Computed values

r2SCAN+rVV10 run on a free-standing (100) film of 6 cation layers cut from polar orthorhombic (Pca21) ZrO2, polar axis c, 1×2 cell, bare, doped with 1 N for O and 1 F for O per 51 Å² cell, dopants in the second cation layer (remark: not checked against measurements; the doped film is only metastable) finished: average cation coordination of F = 3, average bond length d_avg at the F site = 2.290 Å, average Bader charge on the fluorine atoms = -0.82 e, average cation coordination of N = 4, average bond length d_avg at the N site = 2.150 Å, average Bader charge on the nitrogen atoms = -1.66 e